Simulation summary

According to HISS, V_Ga near the SiO2/Al0.25Ga0.75N interface on the polar faces of Al0.25Ga0.75N (5.8 Å into the Al0.25Ga0.75N from interface 1, the metal face, (0001), of Al0.25Ga0.75N against SiO2, at a site bonded to 4 N) (remark: one site in one model; a broken-symmetry spin state; the same calculation in HSE06 missed its lab check) has an effective correlation energy U (charge 0) of 0.57 eV.
According to r²SCAN, amorphous Zn2SiO4 with one added Ag atom (charge +1, mean over cells' lowest sites) (remark: a learned potential made the glass) has a Bader charge of Ag of 0.68 e and a net spin moment of 0.0 μB.
At the r²SCAN-D4/SMD//B3LYP-D4 level, the Si–Br cleavage reaction of SiH3-Br with HF2⁻ in water (3 further explicit waters, etchant at 1 mol/L, associative path) (remark: this method missed its lab check; the change with temperature is unreliable; rough, as its top isn't a saddle) shows a log10 of the Eyring rate per bond in s⁻¹ (80 °C, 1 mol/L of etchant) of 8.2.
At the r²SCAN level, aluminum and vanadium co-doped HfO2, monoclinic P21/c polymorph, 9.38% and 9.38% of cation sites respectively (stress-free, one quasi-random Hf26Al3V3O64 cell) shows a mean static permittivity (at fixed strain) of 20.1, a lowest principal static permittivity (at fixed strain) of 15.8, a middle principal static permittivity (at fixed strain) of 21.3 and a highest principal static permittivity (at fixed strain) of 23.4.
According to r²SCAN, an ordered alloy with Zn on 1 of 16 Mo sites in Mo (Im-3m) (neutral Mo15Zn cell of symmetry Pm-3m, in tension along [100], other stresses relaxed) has a transverse strain (along [010], at 1% tensile strain) of -0.3 %, a transverse strain (along [010], at 2.5% tensile strain) of -0.7 %, a transverse strain (along [010], at 5% tensile strain) of -1.4 %, a transverse strain (along [010], at 7.5% tensile strain) of -2.1 %, a transverse strain (along [010], at 10% tensile strain) of -2.8 % and a transverse strain (along [010], at 12.5% tensile strain) of -3.6 %.
At the r²SCAN level, TaAl3 (tantalum trialuminide) (I4/mmm, no. 139) (D022 structure, in hydrostatic tension) shows a stiffness of the softest long-wavelength acoustic wave (at 12% mean linear strain) of 19.7 GPa.
At the optB88-vdW//rev-vdW-DF2 level, the elementary step *N2H4 → 2 *NH2 on Ru(0001) in the presence of 5.9 preadsorbed CH3 species per nm² (1.02 nm² cell) (remark: the same calculation in rev-vdW-DF2 missed its lab check on clean surfaces' barriers) shows an activation barrier from the adsorbed reactant of 0.24 eV, a reverse activation barrier from the separately adsorbed products of 2.01 eV and an energy of the transition state less that on the clean surface, both relative to the gas of 0.30 eV.
According to HSE06 on r²SCAN geometries, amorphous TiSi2O6 with one added Ru atom (charge +2, Fermi level at mid-gap, mean over cells' lowest sites) (remark: not checked against measurements; a learned potential made the glass) has a solution energy (against a free Ru atom) of -3.70 eV.
At the binary-encounter-Bethe (BEB) theory on G0W0 levels//ωB97X-D3(BJ) level, gaseous Y(NH2)3 (name: triamidoyttrium) (remark: not checked against measurements) shows an electron-impact ionization rate coefficient (Maxwellian electrons, kT = 2 eV) of 7.6e-16 m³/s, an electron-impact ionization rate coefficient (Maxwellian electrons, kT = 3 eV) of 4.9e-15 m³/s, an electron-impact ionization rate coefficient (Maxwellian electrons, kT = 5 eV) of 2.6e-14 m³/s and an electron-impact ionization rate coefficient (Maxwellian electrons, kT = 10 eV) of 1.1e-13 m³/s.
At the HSE06 level, Li on In's site in In3AlAs4 (P-43m) (an ordered alloy, with the pure elements as reservoirs) (remark: not checked against measurements) shows a formation energy with Fermi level in mid gap of 1.15 eV, a most stable charge with Fermi level in mid gap of -2 e, a formation energy with Fermi level at valence band top (charge 0) of 1.57 eV, a formation energy with Fermi level at valence band top (charge -1) of 1.79 eV and a formation energy with Fermi level at valence band top (charge -2) of 2.18 eV.
At the DLPNO-CCSD(T)/CBS//B3LYP-D4 plus ωB97M-V/SMD solvation level, the wet chemical oxidation of the Si-Si bond in silicon (cluster model SiH2(OH)-SiH3) by aqueous ClO⁻ (3 further explicit waters, etchant at 1 mol/L, one-step oxidation) (remark: this method missed its lab check) shows a Gibbs energy of the reactant complex relative to the separated reactants (25 °C) of 20.3 kJ/mol, a Gibbs energy of the transition state relative to the separated reactants (2 Si-O bonds form, Si-Si breaks and O-Cl breaks, 25 °C) of 41.6 kJ/mol and a Gibbs energy of the product complex relative to the separated reactants (25 °C) of -497.6 kJ/mol.
At the r²SCAN+rVV10 level, the reaction Ga-O + H2S → Ga-SH + H-O of one molecule with one Ga-O bond in glassy Ga2O3 (at one 1.91 Å bond picked for a low transition state, with the attacked Ga bonded to 5 O, and the leaving O to 3 Ga at angles of 120° and 121° to the bond) (remark: this method missed its lab check on reaction energies; a learned potential made the glass; other bonds change too; the search is unsure in glasses with a metal; the attacked bond doesn't fully break) shows a reaction energy (from the free gas and the empty glass, negative if favourable) of 0.38 eV.
According to HSE06 ΔSCF on r²SCAN geometries, an In atom (neighbours O at 2.01, 2.15, 2.35, 2.36 and 2.50 Å; H at 1.76 Å; nearest metal Zn at 3.07 Å; 1.76 Å from the defect) at an O vacancy holding one H (charge -1; as H on metal; the missing O was bonded to 3 In and 1 Zn; nearest metals In at 1.9 Å, In at 2.1 Å, In at 2.6 Å, Zn at 2.7 Å and In at 2.9 Å) in amorphous oxide of In and Zn in the atomic ratio 2:1 (remark: not checked against measurements; a learned potential made the glass; it may ionize in a larger cell; metals trap two of the electrons, and in HSE06 such forms are almost never as stable as charge +1; without the cell's charged background, about 0.2 eV higher per unit of positive charge) has a core-level In 3d binding-energy shift (relative to its element's mean in the defect-free film) of -0.27 eV.
At the RPBE//r²SCAN+rVV10 level, the reaction O-H* + O-Hf(NMe2)3* → (O)2Hf(NMe2)2* + HNMe2 (later ligand exchange; following O-H* + Hf(NMe2)4 → O-Hf(NMe2)3* + HNMe2; the grafted Hf is bonded to two O of the surface) on monoclinic HfO2(-111) ALD starting surface with 2.3 terminal hydroxyls and 2.3 bridging hydroxyls (OH) per nm² (1.31 nm² cell) (remark: r2SCAN+rVV10 missed its lab check on barriers; the path ends above the lowest product, and the step's own rise may be far lower) shows an overall barrier (largest rise from any state to a later one, desorption included) of 1.11 eV.
At the r²SCAN level, a Ga atom (bonded to 4 O; 3.75 Å from the defect) at two interstitial H from a split H2 (charge 0; as one H on metal and a hydroxyl; the metals nearest to either H are Zn at 1.6 Å, Zn at 1.9 Å, Ga at 2.3 Å, Zn at 2.5 Å and In at 2.7 Å) in amorphous In-Ga-Zn oxide (In:Ga:Zn = 3:1:2) (remark: not checked against measurements; a learned potential made the glass; includes a lasting rearrangement of the glass; with the core hole its sign may differ) shows an initial-state Ga 1s binding-energy shift (relative to its element's mean in the defect-free film) of -0.12 eV and an initial-state Ga 1s binding-energy shift (relative to the same atom without the defect) of 0.08 eV.
At the HSE06 at r²SCAN's lattice level, the complex formed by a C-for-O substitution and a La-for-Zr substitution (CO–LaZr) in HfZrO4 (HZO) (Pc, no. 7) (polar orthorhombic phase, Hf and Zr in alternate (001) planes, charge 0, at a 3-fold site of O, C1 symmetry, local vibrational mode: the only one, mainly a stretch of O-C) (remark: its lab check passed, but had no case like this) shows a harmonic wavenumber of 985 cm-1.
At the r²SCAN level, vacancy-mediated Ca diffusion in RuSi (ruthenium monosilicide) (Pm-3m, no. 221) (on Si's site, paired with a vacancy of Si, rich limits set by the pure elements or spontaneous vacancies, ignoring other compounds) (remark: this method missed its lab check; may not be converged with the cell's size; diffusion in real samples may be far faster) shows an activation energy of diffusion with equilibrium vacancies (Ru-rich) of 2.70 eV and an activation energy of diffusion with equilibrium vacancies (Si-rich) of 2.97 eV.
At the PBE0-D3(BJ)/SMD//B3LYP-D4 level, H3PO4 attack on the Si-O bond of Si((CH2)3NH2)(OH)2-OSiH3 in water (cluster model of a low-k dielectric or a silane monolayer) (3 further explicit waters, etchant at 1 mol/L, associative path) (remark: this method missed its lab check) shows a Gibbs energy barrier at 25 °C (largest rise from the reactants or any minimum reached first) of 57.2 kJ/mol and a log10 of the Eyring rate per bond in s⁻¹ (25 °C, 1 mol/L of etchant) of 2.8.
At the transition-state theory with Eckart tunneling on ωB97M-V//ωB97X-D3(BJ) level, the gas-phase insertion TaH3Cp2 + SiF2 → TaH2(SiHF2)Cp2 (remark: this method missed its lab check on rates; overstated, as the saddle lies below the reactants; may be far slower at low pressure) shows a log10 of the rate constant in cm³ molecule⁻¹ s⁻¹ (100 °C, high-pressure limit) of -14.1, a log10 of the rate constant in cm³ molecule⁻¹ s⁻¹ (200 °C, high-pressure limit) of -14.3, a log10 of the rate constant in cm³ molecule⁻¹ s⁻¹ (300 °C, high-pressure limit) of -14.4 and a log10 of the rate constant in cm³ molecule⁻¹ s⁻¹ (400 °C, high-pressure limit) of -14.5.
At the ωB97M-V/SMD//B3LYP-D4 level, Si–N bond cleavage in water of the SiON model cluster Si(OSiH3)(NH2)2–NHSiH3 by HF with added HCl (3 further explicit waters, etchant at 1 mol/L, its parts already together, associative path) (remark: this method missed its lab check; probably overstates the barrier, as another protonated group would leave first; ωB97M-V's Si-N barriers are far below those from measured etch rates) shows a Gibbs energy barrier at 25 °C (largest rise from the reactants or any minimum reached first) of 33.3 kJ/mol and a log10 of the Eyring rate per bond in s⁻¹ (25 °C, 1 mol/L of preassociated etchant) of 7.0.
According to r²SCAN, a Zn atom (neighbours O at 1.93, 1.94, 2.09 and 2.19 Å; nearest metal Zn at 2.80 Å; 3.3 Å from the defect) at an O vacancy (charge +2; the missing O was bonded to 4 Zn; nearest metals Zn at 2.0 Å, Zn at 2.2 Å, Zn at 2.6 Å, Zn at 2.9 Å and Zn at 3.3 Å) in amorphous oxide of Ga and Zn in the atomic ratio 1:5 (remark: such values missed their lab check; a learned potential made the glass; the sign means little, as η is near 1) has a quadrupole coupling C_Q of ⁶⁷Zn of 31.9 MHz and a field-gradient asymmetry η of 0.92.
At the rev-vdW-DF2 level, Al(iPr-amd)Cl2 adsorbed on Al-terminated Ni2Al3(10-11) (iPr-amd: N,N'-diisopropylacetamidinate) (remark: this method missed its lab check; some starts fell apart, so it may be short-lived) shows an adsorption energy (negative if bound) of -1.73 eV and a formation energy (against Al(s), CH4(g), NH3(g), HCl(g) and H2(g)) of 1.29 eV.
At the r²SCAN+rVV10 level, a 6-atom Au cluster adsorbed on Si(111) whose top Si atoms each carry one CH3 (remark: this method missed its lab check; reactions weren't searched for, so a lower one may exist) shows an energy of a form that breaks surface bonds, relative to the lowest intact form of -2.03 eV.
At the r²SCAN+rVV10//rev-vdW-DF2 level, incoming H atom adsorbed on Ir(111) with 6.2 CN per nm² already on the surface (1.61 nm² cell) (remark: the same calculation in rev-vdW-DF2 missed its lab check on clean surfaces; the search may have missed a lower arrangement of the layer; the clean surface's cell may differ in width) shows a change in adsorption energy from the clean surface (positive if weaker) of 0.38 eV.